Calculated properties

[HSE06 with spin-orbit coupling] half-Heusler SnIrTa: energy gap Eg from HSE06 with spin-orbit interaction = 1.52 eV, signed inversion gap at the HSE06 level (positive if normal, negative if inverted) = 2.34 eV
[HSE06 with spin-orbit coupling] AuBa2N (P6_3/mmc): energy gap Eg from HSE06 with spin-orbit interaction = 1.08 eV, signed inversion gap at the HSE06 level (positive if normal, negative if inverted) = 1.16 eV